compound  system  functional  remark  result
a-SiO$_{2}$ (4.1 OH/nm²)  reaction O-H* + HfCl4 → O-HfCl3* + HCl at a full inhibitor layer of (dimethylamino)trimethylsilane (bound by SiMe3(NMe2) + H* → SiC3H9* + C2H7N; 2.8 per nm²), 1.45 nm² cell, gas at 10 Pa  transition-state theory on rev-vdW-DF2//r2SCAN+rVV10  not checked against measurements; one patch of a glass that a learned potential made; the slab has a lower form; with estimated vibrations  log10(r$_{net}$ / s⁻¹) per site at 150 °C, competing reactions neglected -12.3; log10(r$_{net}$ / s⁻¹) per site at 250 °C, competing reactions neglected -10.2; log10(r$_{net}$ / s⁻¹) per site at 350 °C, competing reactions neglected -8.7
amorphous HfO2 with 6.7 OH per nm²  reaction O-H* + Ru(EtCp)2 → O-Ru(EtCp)* + EtCpH (Ru(EtCp)2 = bis(ethylcyclopentadienyl)ruthenium), 1.19 nm² cell, gas at 10 Pa  transition-state theory on optB88-vdW//r2SCAN+rVV10  r2SCAN+rVV10 missed its lab check on sticking probabilities; crowded by its periodic images; one patch of a glass that a learned potential made  log10(r$_{net}$ / s⁻¹) per site at 150 °C, competing reactions neglected -12.5; log10(r$_{net}$ / s⁻¹) per site at 250 °C, competing reactions neglected -7.1; log10(r$_{net}$ / s⁻¹) per site at 350 °C, competing reactions neglected -5.5; log10(r$_{net}$ / s⁻¹) per site at 450 °C, competing reactions neglected -4.9
a-Si$_{3}$N$_{4}$ slab terminated by NH$_{2}$ (4.3 nm⁻²) and NH (4.3 nm⁻²)  reaction [C11H19O2]* + HfCp(NMe2)3 → NMe2* + [C11H19O2]Hf(C5H5)(NMe2)2 (HfCp(NMe2)3 = (cyclopentadienyl)tris(dimethylamido)hafnium) at a full inhibitor layer of 2,2,6,6-tetramethyl-3,5-heptanedione (enol) (bound by Hthd + NH2* → C11H19O2* + NH3; 1.7 per nm²), 1.16 nm² cell, gas at 10 Pa  transition-state theory on ωB97M-V//r2SCAN+rVV10  not checked against measurements; from a constrained structure, not a true saddle; its edge-sharing tetrahedra may be unusually reactive; one patch of a glass that a learned potential made; the final products' energy is unknown; the slab has a lower form; with estimated vibrations  log10(r$_{net}$ / s⁻¹) per site at 150 °C, competing reactions neglected -83.8; log10(r$_{net}$ / s⁻¹) per site at 250 °C, competing reactions neglected -68.6; log10(r$_{net}$ / s⁻¹) per site at 350 °C, competing reactions neglected -58.3
bare Ru(0001)  reaction Ru(EtCp)2 → C14H17Ru* + H* (by C-H scission; Ru(EtCp)2 = bis(ethylcyclopentadienyl)ruthenium) at a full inhibitor layer of bis(dimethylamino)dimethylsilane (bound by SiMe2(NMe2)2 → SiC6H17N2* + ½ H2; 1.9 per nm²), less one molecule per cell,, 1.57 nm² cell, gas at 10 Pa  transition-state theory on rev-vdW-DF2//r2SCAN+rVV10  not checked against measurements; an unconfirmed saddle; assumes that the H is carried off; with estimated vibrations  log10(r$_{net}$ / s⁻¹) per site at 150 °C, competing reactions neglected 4.2; log10(r$_{net}$ / s⁻¹) per site at 250 °C, competing reactions neglected 4.0; log10(r$_{net}$ / s⁻¹) per site at 350 °C, competing reactions neglected 3.5